amorphous SiO$_{2}$ with an amorphous HfO$_{2}$ overlayer, Hf atom (bonded to 8 O at 2.04 to 2.34 Å; 3.2 Å from the defect's centre; 2.0 Å into the amorphous HfO2 from the interface) at interstitial O (charge 0; 3.4 Å into the amorphous HfO2 from the interface) in a stack | PBEsol ΔSCF on HSE06 geometries (remark: atoms' shifts narrowly missed their lab check; one small model of the interface; the frozen core made Hf's shifts 21% too large in test molecules) | hafnium 4f binding energy minus its average over the interior of the amorphous HfO$_{2}$ lacking the defect: 0.19 eV | ΔE$_{init}$(Hf 4f) relative to the mean binding energy inside defect-free a-HfO$_{2}$: 0.20 eV | core-hole screening part of the hafnium 4f XPS peak shift from the mean position inside the defect-free amorphous HfO$_{2}$ layer: -0.01 eV
HfO$_{2}$/SiO$_{2}$/(001) Si heterostructure, Hf atom (bonded to 5 O at 1.89 to 2.20 Å; 2.8 Å into the amorphous HfO2 from the SiO2/HfO2 interface nearest the channel's lower face) in a stack | r2SCAN ΔSCF on HSE06 geometries (remark: atoms' shifts narrowly missed their lab check; one small model of the interface; a final state kept from drawing electrons into an empty level; the frozen core made Hf's shifts 21% too large in test molecules) | Hf 4f binding energy shift relative to the average inside the amorphous HfO$_{2}$: -0.07 eV
alpha-aluminum(III) oxide, Ge–Hf defect pair (Ge$_{\mathrm{Al}}$–Hf$_{\mathrm{Al}}$), charge -2, atom: Hf with 6 O at 1.98 to 2.21 Å, part of the defect | r2SCAN ΔSCF (remark: such values missed their lab check, which had only other elements; the frozen core may make Hf's shifts 10 to 20% too large; less sure, as charge may have moved towards the hole) | Hf 4f BE shift referenced to the hafnium-on-aluminum defect with charge +1: -2.87 eV | final-state contribution to the Hf 4f core-level shift relative to Hf on the Al site in charge state +1: -0.45 eV
monoclinic HfO2(001) between TaN(001) electrodes, Hf atom (bonded to 1 H at 1.97 Å and 5 O at 1.99 to 2.26 Å; bonded to the added H; 3.2 Å into the monoclinic HfO2(001) from the electrode's outer plane) at interstitial H (1.8 Å into the monoclinic HfO2(001) from the electrode's outer plane) in a stack | r2SCAN ΔSCF (remark: atoms' shifts narrowly missed their lab check; one small model of the interface; the stack has a lower, rebuilt form; without the defect, a final state screened by an electron from the metal, up to 1 eV under the poorly screened one; a final state screened by an electron from the metal, up to 1 eV under the poorly screened one; the frozen core made Hf's shifts 21% too large in test molecules) | Hf 4f core-level shift relative to the same atom in the defect-free structure: 0.20 eV